Simulation summary

When alpha-quartz silica is calculated with HSE06@PBE, the theoretical band gap is 7.69 eV. Experimentally, it has a band gap of 9.0 eV (quartz, approximate).
We ran PBEsol on a thin (110)-oriented layer of thallium iodide (thickness of about 15 Å, with substitution of the outermost Tl by In) and found that its electron affinity χ is 4.13 eV.
We ran PBE+D3(BJ) on a two-dimensional crystal of monoclinic antimony phosphate (P2_1/m) (number of layers: 2) and found that its VBM depth below vacuum is 6.46 eV.
We ran PBE+D3(BJ) on trigonal Sn2GeSe6 (P-31m) and found that its E_f is -0.28 eV per atom.
We ran optB88-vdW on As substituting for S (next to 3 Mo) in MoVS4 (P-6m2) (25% As) and found that its electronic DOS in a window of about ±0.4 eV centered on the Fermi energy is 0.717 states/eV per atom.
We ran PBEsol on the (110) surface of BaHg (Pm-3m) (17.3 Å film) and found that its electronic DOS in a window of about ±0.2 eV centered on the Fermi energy is 0.823 states/eV per atom.
When the (001) surface of rock-salt HfN (Fm-3m) (4.5 Å film) is calculated with PBE, the avg. NN distance r_NN is 2.241 Å, the film thickness (nucleus to nucleus) is 2.350 Å and the shortest interatomic distance is 2.241 Å.
We ran EAM (force field) on orthorhombic Fe5Ni (Cmmm) and found that its Voigt–Reuss–Hill shear modulus is 70.06 GPa, its VRH Young's modulus is 184.0 GPa, its Poisson's ratio from the Hill-averaged bulk and shear moduli is 0.313, its polycrystalline longitudinal elastic wave velocity v_l is 5.674 km/s, its aggregate shear-wave velocity V_S is 2.960 km/s and its Debye temperature from elastic constants is 434.4 K.